crystal, symmetry, theory, result
Pb4Bi2Te7, R-3m, r2SCAN+rVV10, principal EFG component Vzz at the Bi site -0.27 ×10²¹ V/m²; quadrupole asymmetry parameter for bismuth 0.00; Bi quadrupolar coupling constant CQ (absolute value) 2.75 MHz; highest nuclear quadrupole resonance frequency of bismuth 0.459 MHz
Mg4PdPtSi2, P-6m2, r²SCAN, principal EFG component Vzz at the Pd site 6.59 ×10²¹ V/m²; quadrupole asymmetry parameter for palladium 0.00; Pd quadrupolar coupling constant CQ (absolute value) 105 MHz; highest nuclear quadrupole resonance frequency of palladium 31.5 MHz
PrPd2Ge (praseodymium palladium germanide), "Pnma, #62", r²SCAN, principal EFG component Vzz at the Pd site -6.98 ×10²¹ V/m²; quadrupole asymmetry parameter for palladium 0.74; Pd quadrupolar coupling constant CQ (absolute value) 111 MHz; highest nuclear quadrupole resonance frequency of palladium 30.8 MHz; principal EFG component Vzz at the Ge site 5.06 ×10²¹ V/m²; quadrupole asymmetry parameter for germanium 0.94
FrAg2Br3 (francium silver bromide), "Cmcm, #63", r2SCAN+rVV10, principal EFG component Vzz at the Fr site 13.6 ×10²¹ V/m²; quadrupole asymmetry parameter for francium 0.60; principal EFG component Vzz at the Ag site -4.87 ×10²¹ V/m²; quadrupole asymmetry parameter for silver 0.66
TiRuCl6, P31m, r2SCAN+U+rVV10, principal EFG component Vzz at the Ti site -4.80 ×10²¹ V/m²; quadrupole asymmetry parameter for titanium 0.00; Ti quadrupolar coupling constant CQ (absolute value) 28.7 MHz; highest nuclear quadrupole resonance frequency of titanium 6.15 MHz; principal EFG component Vzz at the Ru site 7.96 ×10²¹ V/m²; quadrupole asymmetry parameter for ruthenium 0.00
CsTe3Se, "P-1, #2", r2SCAN+rVV10, principal EFG component Vzz at the Cs site -4.49 ×10²¹ V/m²; quadrupole asymmetry parameter for cesium 0.62; Cs quadrupolar coupling constant CQ (absolute value) 0.373 MHz; highest nuclear quadrupole resonance frequency of cesium 0.077 MHz; principal EFG component Vzz at the Se site 51.9 ×10²¹ V/m²; quadrupole asymmetry parameter for selenium 0.58
intermetallic CaLa2Ni4In2, "C2/m, #12", r²SCAN, principal EFG component Vzz at the Ca site -2.88 ×10²¹ V/m²; quadrupole asymmetry parameter for calcium 0.20; Ca quadrupolar coupling constant CQ (absolute value) 2.84 MHz; highest nuclear quadrupole resonance frequency of calcium 0.607 MHz; principal EFG component Vzz at the La site 6.56 ×10²¹ V/m²; quadrupole asymmetry parameter for lanthanum 0.00
Cs4CuAuAs2, C2/m, r2SCAN+rVV10, principal EFG component Vzz at the Cs site -6.90 ×10²¹ V/m²; quadrupole asymmetry parameter for cesium 0.26; Cs quadrupolar coupling constant CQ (absolute value) 0.572 MHz; highest nuclear quadrupole resonance frequency of cesium 0.122 MHz; principal EFG component Vzz at the Cu site -9.09 ×10²¹ V/m²; quadrupole asymmetry parameter for copper 0.14